Calculated properties

compound; symmetry; functional; remark; net magnetization [μ_B/atom]
NbP3O10; P1; DFT (r2SCAN); -; 0.00
Pt2Y3Ge2Sb; Cmcm; DFT (r2SCAN); -; 0.00
Zr-Cu-Cd compound Zr2Cu2Cd; P4/mbm; DFT (r2SCAN); -; 0.00
KNi2As2 (potassium nickel arsenide); I4/mmm; r²SCAN+rVV10; -; 0.00
Cu2ZrCl6 (copper zirconium chloride); P-1; r²SCAN+D4; -; 0.00
DySCl; Pmmn; r²SCAN+D4; 4f moments left out; 0.00
Sc3Hf2Se6 (scandium hafnium selenide); C2/m; r²SCAN+rVV10; -; 0.00
Ba-Cu-Al compound BaCu2Al; R-3m; DFT (r2SCAN); -; 0.00
CsKMg2F6 (cesium potassium magnesium fluoride); P4/mmm; DFT (r2SCAN); -; 0.00
Li-Mg-Rh-Pd compound LiMgRhPd; P3m1; DFT (r2SCAN); -; 0.00
bulk Janus 3R-molybdenum sulfoselenide; -; r²SCAN+D4; -; 0.00
Th2O2NF; P-4m2; hybrid DFT (HSE06); -; 0.00
CaCN3H3; P-6; r²SCAN+rVV10; -; 0.00
wurtzite gallium monophosphide; P63mc; hybrid DFT (HSE06); -; 0.00
K3AgF4 (potassium silver fluoride); Pm-3m; DFT (r2SCAN); -; 0.00
BeLi2BrCl3; R-3; DFT (r2SCAN); -; 0.00
AuSb7Te2; R-3m; DFT-PBEsol; -; 0.00
K3ScB2O6; P-3m1; DFT (r2SCAN); -; 0.00
Nb2PN; P63/mmc; r²SCAN+rVV10; -; 0.00
MgZnSe4C4N4; R3; DFT (r2SCAN); -; 0.00
GaAgGeSe4; I-4; r²SCAN+rVV10; -; 0.00
Y2BaSi3O10; P21/m; DFT (r2SCAN); -; 0.00
Sr2LaN2 (strontium lanthanum nitride); P-3m1; optB86b-vdW; -; 0.00
silicon(IV) oxide; I-42d; r²SCAN+rVV10; -; 0.00